IrBaSiO6 [P312], -2% uniaxial strain along [11-20]
functional: r2SCAN
DOS near EF (about ±0.2 eV): 0.197 states/eV per atom
DOS spin polarization near EF: 65.67 %
maximum site-projected spin moment: 1.262 μ_B
strain energy Es: 2.748 meV per atom
uniaxial stress (+ tensile, − compressive): -3.133 GPa

Sr2TeBr2 [R-3m], +0.75% uniaxial strain along [0001]
functional: MACE-MPA-0+D3(BJ) (machine-learned potential)
lowest ω_opt(Γ) (< 0 if imaginary): 53.08 cm^-1

InPtPd2 [P4/mmm]
functional: HSE06
remark: doubtful: it includes the strain energy of another functional's geometry
ΔEf: -0.57 eV per atom

Ca2LiSbO [P4/mmm]
functional: MACE-MPA-0 (machine-learned potential)
ΔEf: -1.76 eV per atom

CrV3 [Fm-3m]
functional: r2SCAN
B0: 215 GPa

Ca3SeC3 [Cmmm], +1% uniaxial strain along [010]
functional: HSE06
computed minimum direct band gap: 1.077 eV
strain energy Es: 1.073 meV per atom
uniaxial stress (+ tensile, − compressive): 1.620 GPa

ZrPd5 [Cmmm]
functional: RPA@r²SCAN
ΔEf: -0.62 eV per atom

MgTaN2 [I41/amd]
functional: HSE06
remark: without LO-TO splitting
highest optical phonon frequency at Γ: 602 cm^-1